{"compound": "C2CrMnSc", "space_group": "C2/m", "method": "r²SCAN", "orbital-resolved DOS at EF for Sc 3d (eV⁻¹ per Sc atom)": 0.28, "orbital-resolved DOS at EF for Cr 3d (eV⁻¹ per Cr atom)": 0.50, "orbital-resolved DOS at EF for Mn 3d (eV⁻¹ per Mn atom)": 0.57, "orbital-resolved DOS at EF for C 2p (eV⁻¹ per C atom)": 0.057}
{"compound": "CoPt3Sb8", "space_group": "R-3", "method": "r²SCAN", "orbital-resolved DOS at EF for Co 3d (eV⁻¹ per Co atom)": 0.44, "orbital-resolved DOS at EF for Pt 5d (eV⁻¹ per Pt atom)": 0.048, "orbital-resolved DOS at EF for Sb 5s (eV⁻¹ per Sb atom)": 0.016, "orbital-resolved DOS at EF for Sb 5p (eV⁻¹ per Sb atom)": 0.32}
{"compound": "Al2NbPd", "space_group": "P4/mmm", "method": "r²SCAN", "orbital-resolved DOS at EF for Nb 4d (eV⁻¹ per Nb atom)": 0.82, "orbital-resolved DOS at EF for Pd 4d (eV⁻¹ per Pd atom)": 0.15, "orbital-resolved DOS at EF for Al 3p (eV⁻¹ per Al atom)": 0.18}
{"compound": "Ca2Ni6GeC", "space_group": "R-3m", "method": "r²SCAN", "orbital-resolved DOS at EF for Ca 3d (eV⁻¹ per Ca atom)": 0.15, "orbital-resolved DOS at EF for Ni 3d (eV⁻¹ per Ni atom)": 0.44, "orbital-resolved DOS at EF for Ge 4s (eV⁻¹ per Ge atom)": 0.008, "orbital-resolved DOS at EF for Ge 4p (eV⁻¹ per Ge atom)": 0.44, "orbital-resolved DOS at EF for C 2p (eV⁻¹ per C atom)": 0.15}
{"compound": "C15 Co2Sc", "method": "r²SCAN", "orbital-resolved DOS at EF for Sc 3d (eV⁻¹ per Sc atom)": 0.36, "orbital-resolved DOS at EF for Co 3d (eV⁻¹ per Co atom)": 1.14}
{"compound": "Au4Ge2La", "space_group": "P42/mnm", "method": "r²SCAN", "orbital-resolved DOS at EF for La 5d (eV⁻¹ per La atom)": 0.62, "orbital-resolved DOS at EF for La 4f (eV⁻¹ per La atom)": 0.095, "orbital-resolved DOS at EF for Au 5d (eV⁻¹ per Au atom)": 0.12, "orbital-resolved DOS at EF for Ge 4s (eV⁻¹ per Ge atom)": 0.060, "orbital-resolved DOS at EF for Ge 4p (eV⁻¹ per Ge atom)": 0.49}
{"compound": "CrGaMn4", "space_group": "C2/m", "method": "r²SCAN", "orbital-resolved DOS at EF for Cr 3d (eV⁻¹ per Cr atom)": 0.69, "orbital-resolved DOS at EF for Mn 3d (eV⁻¹ per Mn atom)": 0.36, "orbital-resolved DOS at EF for Ga 4s (eV⁻¹ per Ga atom)": 0.048, "orbital-resolved DOS at EF for Ga 4p (eV⁻¹ per Ga atom)": 0.19}
{"compound": "Au3La2PtSn4", "space_group": "P-4m2", "method": "r²SCAN", "orbital-resolved DOS at EF for La 5d (eV⁻¹ per La atom)": 0.77, "orbital-resolved DOS at EF for La 4f (eV⁻¹ per La atom)": 0.12, "orbital-resolved DOS at EF for Pt 5d (eV⁻¹ per Pt atom)": 0.32, "orbital-resolved DOS at EF for Au 5d (eV⁻¹ per Au atom)": 0.10, "orbital-resolved DOS at EF for Sn 5s (eV⁻¹ per Sn atom)": 0.067, "orbital-resolved DOS at EF for Sn 5p (eV⁻¹ per Sn atom)": 0.37}
{"compound": "GaHf2Zn2", "space_group": "Cmmm", "method": "r²SCAN", "orbital-resolved DOS at EF for Hf 5d (eV⁻¹ per Hf atom)": 0.73, "orbital-resolved DOS at EF for Zn 3d (eV⁻¹ per Zn atom)": 0.018, "orbital-resolved DOS at EF for Ga 4s (eV⁻¹ per Ga atom)": 0.009, "orbital-resolved DOS at EF for Ga 4p (eV⁻¹ per Ga atom)": 0.16}
{"compound": "Au4HfPd7", "space_group": "P-1", "method": "r²SCAN", "orbital-resolved DOS at EF for Hf 5d (eV⁻¹ per Hf atom)": 0.40, "orbital-resolved DOS at EF for Pd 4d (eV⁻¹ per Pd atom)": 0.27, "orbital-resolved DOS at EF for Au 5d (eV⁻¹ per Au atom)": 0.11}
{"compound": "Cu3Pd3Ti2", "space_group": "R32", "method": "r²SCAN", "orbital-resolved DOS at EF for Ti 3d (eV⁻¹ per Ti atom)": 0.99, "orbital-resolved DOS at EF for Pd 4d (eV⁻¹ per Pd atom)": 0.22, "orbital-resolved DOS at EF for Cu 3d (eV⁻¹ per Cu atom)": 0.096}
{"compound": "Cu3S3SeSi", "space_group": "Cm", "method": "r²SCAN", "orbital-resolved DOS at EF for Cu 3d (eV⁻¹ per Cu atom)": 0.92, "orbital-resolved DOS at EF for Si 3p (eV⁻¹ per Si atom)": 0.052, "orbital-resolved DOS at EF for Se 4p (eV⁻¹ per Se atom)": 1.07, "orbital-resolved DOS at EF for S 3p (eV⁻¹ per S atom)": 0.70}